Calculated properties

Q: What does HISS give for monoclinic B3AlN3As (space group Cm)?
A: The volume per atom is 9 Å^3/atom.

Task: estimate the rVV10 result for rhombohedral TlSnF3 (space group R-3).
Answer: volume per atom 20 Å^3/atom

Task: estimate the LDA result for tetragonal sodium azide (space group I4/mcm).
Answer: volume per atom 12 Å^3/atom

Q: What does HSE06 give for L12 NbCo3 (space group Pm-3m)?
A: The volume per atom is 12 Å^3/atom.